DFT results

Al2O3 (Pbcn), Pd substituting for Al, 1 in 16 by DFT (r2SCAN) -> substitution energy E_sub 7.99 eV
In4Al3P3As4 (Cm), Si substituting for Al (site 2 of 3), 1 in 9 by hybrid DFT (HSE06) (remark: doubtful) -> substitution energy E_sub 2.24 eV